DFT results

When free carriers (electrons) in melilite-type Ca2ZnGe2O7 is calculated with r2SCAN + SOC, the S (900 K, doping 1e+18 cm⁻³) is -526 μV/K, the S (900 K, doping 1e+19 cm⁻³) is -330 μV/K and the S (900 K, doping 1e+20 cm⁻³) is -150 μV/K.
When holes in ScTaS4 (P2/m) is calculated with HSE06 + SOC, the S (900 K, doping 1e+18 cm⁻³) is 16 μV/K, the S (900 K, doping 1e+19 cm⁻³) is 407 μV/K, the S (900 K, doping 1e+20 cm⁻³) is 297 μV/K and the S (900 K, doping 1e+21 cm⁻³) is 122 μV/K.
We ran r2SCAN + SOC on free carriers (electrons) in NbOI3 (C2) (remark: The undoped crystal's own electrons and holes change the coefficient by 10 μV/K or more up to 10¹⁸ per cm³ at 600 K and up to 10¹⁹ at 900 K, and the second set's often at heavier doping and lower temperature too. Those values, of which some even have their sign reversed, hang on the gap, and on giving electrons and holes the same relaxation time. r2SCAN usually makes a gap too narrow. HSE06 gives these bands a gap of 1.42 eV) and found that its S (900 K, doping 1e+18 cm⁻³) is 368 μV/K, its S (900 K, doping 1e+19 cm⁻³) is -287 μV/K, its S (900 K, doping 1e+20 cm⁻³) is -365 μV/K and its S (900 K, doping 1e+21 cm⁻³) is -167 μV/K.
We ran HSE06 + SOC on electrons in PdSnS (Pca21) and found that its S (900 K, doping 1e+18 cm⁻³) is -98 μV/K, its S (900 K, doping 1e+19 cm⁻³) is -164 μV/K, its S (900 K, doping 1e+20 cm⁻³) is -222 μV/K and its S (900 K, doping 1e+21 cm⁻³) is -92 μV/K.
When free carriers (electrons) in Zn2TeSe (P-4m2) is calculated with r2SCAN + SOC, the S (900 K, doping 1e+18 cm⁻³) is -388 μV/K, the S (900 K, doping 1e+19 cm⁻³) is -203 μV/K and the S (900 K, doping 1e+20 cm⁻³) is -94 μV/K.
We ran r2SCAN + SOC on p-type transport in elpasolite Cs2NaLaCl6 (Fm-3m) and found that its S (900 K, doping 1e+18 cm⁻³) is 834 μV/K, its S (900 K, doping 1e+19 cm⁻³) is 636 μV/K, its S (900 K, doping 1e+20 cm⁻³) is 437 μV/K and its S (900 K, doping 1e+21 cm⁻³) is 238 μV/K.
We ran r2SCAN + SOC on free carriers (electrons) in W7MoSe16 (P-6m2) (remark: The undoped crystal's own electrons and holes change the coefficient by 10 μV/K or more up to 10¹⁸ per cm³ at 900 K, and the second set's often at heavier doping and lower temperature too. Those values hang on the gap, and on giving electrons and holes the same relaxation time. r2SCAN usually makes a gap too narrow. HSE06 gives these bands a gap of 1.40 eV) and found that its S (900 K, doping 1e+18 cm⁻³) is -635 μV/K, its S (900 K, doping 1e+19 cm⁻³) is -527 μV/K, its S (900 K, doping 1e+20 cm⁻³) is -332 μV/K and its S (900 K, doping 1e+21 cm⁻³) is -153 μV/K.
When electrons in Pd2Si (P-62m) is calculated with r2SCAN + SOC (remark: The undoped crystal's own electrons and holes change the coefficient by 10 μV/K or more up to 10²¹ per cm³ at 300 K, up to 10²¹ at 600 K and up to 10²¹ at 900 K, and the second set's often at heavier doping and lower temperature too. Those values, of which some even have their sign reversed, hang on the overlap, and on giving electrons and holes the same relaxation time. HSE06 gives these bands no gap), the S (900 K, doping 1e+18 cm⁻³) is 16 μV/K, the S (900 K, doping 1e+19 cm⁻³) is 16 μV/K, the S (900 K, doping 1e+20 cm⁻³) is 16 μV/K and the S (900 K, doping 1e+21 cm⁻³) is 16 μV/K.
When free carriers (electrons) in K2PdF6 (P-3m1) is calculated with HSE06 + SOC, the S (900 K, doping 1e+18 cm⁻³) is -846 μV/K, the S (900 K, doping 1e+19 cm⁻³) is -648 μV/K, the S (900 K, doping 1e+20 cm⁻³) is -449 μV/K and the S (900 K, doping 1e+21 cm⁻³) is -249 μV/K.
We ran r2SCAN + SOC on p-type transport in Al4(P2S6)3 (C2) and found that its S (900 K, doping 1e+18 cm⁻³) is 776 μV/K, its S (900 K, doping 1e+19 cm⁻³) is 578 μV/K, its S (900 K, doping 1e+20 cm⁻³) is 380 μV/K and its S (900 K, doping 1e+21 cm⁻³) is 185 μV/K.
We ran HSE06 + SOC on holes in Ba4Sn2O (P21/m) and found that its S (900 K, doping 1e+18 cm⁻³) is -23 μV/K, its S (900 K, doping 1e+19 cm⁻³) is -20 μV/K, its S (900 K, doping 1e+20 cm⁻³) is 10 μV/K and its S (900 K, doping 1e+21 cm⁻³) is 32 μV/K.
We ran r2SCAN + SOC on free carriers (electrons) in K2NiAs2 (Cmcm) (remark: The undoped crystal's own electrons and holes change the coefficient by 10 μV/K or more up to 10¹⁸ per cm³ at 300 K, up to 10¹⁹ at 600 K and up to 10²⁰ at 900 K, and the second set's often at heavier doping and lower temperature too. Those values hang on the gap, and on giving electrons and holes the same relaxation time. r2SCAN usually makes a gap too narrow. HSE06 gives these bands a gap of 1.41 eV) and found that its S (900 K, doping 1e+18 cm⁻³) is -155 μV/K, its S (900 K, doping 1e+19 cm⁻³) is -168 μV/K, its S (900 K, doping 1e+20 cm⁻³) is -233 μV/K and its S (900 K, doping 1e+21 cm⁻³) is -143 μV/K.